| Formula | Case | Theory | Remark | Result |
|---|---|---|---|---|
| a-HfO$_{2}$ (6.7 OH/nm²) | reaction O-H* + HfCl4 → O-HfCl3* + HCl at a full inhibitor layer of butanoic acid (bound by nPrCOOH + OH* → C4H7O2* + H2O; 5.0 per nm²), 1.19 nm² supercell | ωB97M-V//r2SCAN+rVV10 | not checked against measurements; a lower path may exist; from a constrained structure, not a true saddle; one patch of a glass that a learned potential made | E$_{TS}$ − E(separated reactants) 2.52 eV; activation energy from the adsorbed state 3.05 eV; increase in TS energy caused by the inhibitor, relative to the uninhibited surface, each at its best site 4.12 eV |
| clean Ru(0001) surface | reaction CH3S* + H2 → MeSH + H* at a full inhibitor layer of methanethiol (bound by MeSH → CH3S* + ½ H2; 6.3 per nm²), 1.57 nm² periodic slab, gas held at 10 Pa | transition-state theory on rev-vdW-DF2//r2SCAN+rVV10 | r2SCAN+rVV10 missed its lab check on layers' densities and losses; the loss may only thin the layer | log10 of the site-normalised net rate (s⁻¹) at 150 °C, parallel reactions not considered -9.9; log10 of the site-normalised net rate (s⁻¹) at 250 °C, parallel reactions not considered -6.6; log10 of the site-normalised net rate (s⁻¹) at 350 °C, parallel reactions not considered -4.5; log10 of the site-normalised net rate (s⁻¹) at 450 °C, parallel reactions not considered -2.9 |
| clean TiN(100) | reaction Mo(cht)(CO)3 → C10H7MoO3* + H* (by C-H scission, on the surface's metal atoms; Mo(cht)(CO)3 = tricarbonyl(cycloheptatriene)molybdenum) at a full inhibitor layer of pyridine (bound by pyridine → C5H4N* + ½ H2; 4.5 per nm²), less one molecule per cell,, 1.78 nm² periodic slab, gas held at 10 Pa | transition-state theory on rev-vdW-DF2//r2SCAN+rVV10 | not checked against measurements; its electronic state is in doubt; with estimated vibrations | log10 of the forward rate constant from the adsorbed state (s⁻¹) at 250 °C -12.2 |
| clean Cu(111) surface | reaction C12H28NSi* + H2 → SiMe2(nOct)(NMe2) + H* at a full inhibitor layer of (dimethylamino)dimethyl(octyl)silane (bound by SiMe2(nOct)(NMe2) → SiC12H28N* + ½ H2; 1.3 per nm²), 1.48 nm² periodic slab, gas held at 10 Pa | transition-state theory on rev-vdW-DF2//r2SCAN+rVV10 | r2SCAN+rVV10 missed its lab check on layers' densities and losses; crowded by its periodic images | log10 of the site-normalised net rate (s⁻¹) at 150 °C, parallel reactions not considered -3.5; log10 of the site-normalised net rate (s⁻¹) at 250 °C, parallel reactions not considered -2.2; log10 of the site-normalised net rate (s⁻¹) at 350 °C, parallel reactions not considered -1.4; log10 of the site-normalised net rate (s⁻¹) at 450 °C, parallel reactions not considered -0.7 |
| bare W(110) | reaction HfCl4 → HfCl3* + Cl* at a full inhibitor layer of C6H6 (bound by C6H6 → C6H5* + ½ H2; 2.7 per nm²), 1.48 nm² cell, gas at 10 Pa | transition-state theory on rev-vdW-DF2//r2SCAN+rVV10 | not checked against measurements; from a constrained structure, not a true saddle; the top may be a constrained point on the way into the layer; with estimated vibrations | log10 of the forward turnover frequency in s⁻¹ at 250 °C, neglecting the reverse reaction 1.0 |
| amorphous SiO2 with 4.1 OH per nm² | reaction O-[C3H9Si]* + TiBr4 → O-TiBr3* + [C3H9Si]Br at a full inhibitor layer of (dimethylamino)trimethylsilane (bound by SiMe3(NMe2) + H* → SiC3H9* + C2H7N; 2.8 per nm²), 1.45 nm² cell | optB88-vdW//r2SCAN+rVV10 | not checked against measurements; one patch of a glass that a learned potential made; the slab has a lower form | E$_{TS}$ − E(separated reactants) 1.32 eV; activation energy from the adsorbed state 1.98 eV; reaction energy to the adsorbed products, relative to the separated reactants -0.04 eV; overall energy change of reaction from isolated reactants to isolated products -0.02 eV |